DFT results

Task: estimate the PBEsol result for the (100) surface plane of Co₂NiSi₆ (No. 139) (5.6 Å film).
Answer: DOS within ~0.2 eV of EF 0.470 states/eV per atom

Q: What does PBEsol give for a selenium-on-tellurium substitution (next to 1 La and 4 Lu) in a sheet of LuLaTe₆ (under +2.4% of biaxial strain in its plane, 8.33% Se)?
A: The work function is 5.1 eV.

Q: What does PET-OMat-S (machine-learned potential) give for Sc3Al2N5 (Immm)?
A: The volume is 10 Å³/atom.

Task: estimate the PBE result for the (112̄0) surface plane of CSi₃ (No. 160) (8.2 Å film).
Answer: work function 4.7 eV

Task: estimate the vdW-DF-cx result for an antimony-on-tin substitution in TiSn₂S₆ (No. 164) (1 in 8).
Answer: calculated energy gap between occupied and unoccupied states 0.000 eV

Task: estimate the rev-vdW-DF2 result for neutral antisite tellurium on the tin sublattice in SnWS₂TeSe (No. 156) (24-atom cell, from the pure elements) (remark: doubtful: it includes the strain energy of another functional's geometry).
Answer: E_f 0.6 eV

Q: What does optB88-vdW give for the (100) surface plane of Ga₅NP₃As (No. 44) (5.6 Å film) (remark: doubtful: the gap is so narrow that the bands may be crossed or inverted)?
A: The calculated energy band gap is 0.0 eV.

Q: What does SCAN give for In substituting for Si (site 5 of 7) in SnSi7C8 (Cm) (1 in 14) (remark: doubtful)?
A: The total magnetic moment per cell is 0.336 μB and the maximum local spin moment is 0.068 μB.

Task: estimate the HSE06 result for alpha-cristobalite SiO2 (P41212).
Answer: calculated energy band gap 7.3 eV
Experimentally, SiO2 (phase not stated) has a band gap of 9.0 eV (300 K).

Q: What does HSEsol give for B3SbAs2 (Imm2)?
A: The calculated minimum direct band gap is 2.024 eV.

Q: What does PET-OMat-S (machine-learned potential) give for PdNi₃ (No. 59)?
A: The E_form is 0.0 eV/atom.

Task: estimate the PBE result for Se₈Cl (No. 1) (middle pair) (remark: doubtful).
Answer: pair interaction energy (negative = attractive) -1.715 eV

Task: estimate the PBE+D3(BJ) result for a two-dimensional crystal of HfSnSe₄ (No. 10) (2 layers).
Answer: cleavage energy 0.4 J/m²

Task: estimate the HSE06@PBE result for a two-dimensional crystal of WMoS₃Se (No. 6) (2 layers) (remark: doubtful).
Answer: electron affinity χ 4.0 eV

Q: What does PBE give for the (101̄0) surface plane of TiReSi (No. 189) (13.7 Å film) (remark: doubtful: it includes the strain energy of another functional's geometry)?
A: The surface formation energy is 2.9 J/m².

Q: What does LDA give for a mercury-on-gallium substitution (next to 4 S) in AgGaSeS (No. 81) (1 in 8) (remark: doubtful: it includes the strain energy of another functional's geometry)?
A: The substitution energy is 2.0 eV.